Simulation summary

Ba4InO(001) surface (I41/a), 9.0 Å thick film; HSE06; calculated band gap 0.0 eV